Formula	Space group	Theory	Mean interband ε2 from 800 to 2500 nm
Sc-Ir-Zn compound Sc2Ir3Zn	P-3m1	r²SCAN	24
Bi6VO12 (bismuth vanadium oxide)	R-3	r²SCAN	2.4
Ca2Ir4PtB4 (calcium iridium platinum boride)	Fmmm	r²SCAN	20
Nd-Zn-Sn compound NdZnSn	P63/mmc	r²SCAN	21
Y-Pd-Pt compound Y2Pd3Pt3	Pmmm	r²SCAN	10
CaGaGe	P63/mmc	r²SCAN	11
BaCu2Si2 (barium copper silicide)	I4/mmm	r²SCAN	12
AgAuSe2	P21/c	r²SCAN	19
Pd8GaAs2 (palladium gallium arsenide)	Immm	r²SCAN	38
Sr-Pd-Pt compound Sr3Pd2Pt7	R-3m	r²SCAN	41
Nb-Mo-Rh-Pt compound NbMoRhPt	Pmmm	r²SCAN	36
Mo2N (molybdenum nitride)	R-3m	r²SCAN	26
Sr2Pd8P	Amm2	r²SCAN	36
La3Cu4Sb4O2	I4/mmm	r²SCAN	13
Ti-Ni-Ag compound TiNiAg	I4mm	r²SCAN	22
La3Ni4P4O2	I4/mmm	r²SCAN	21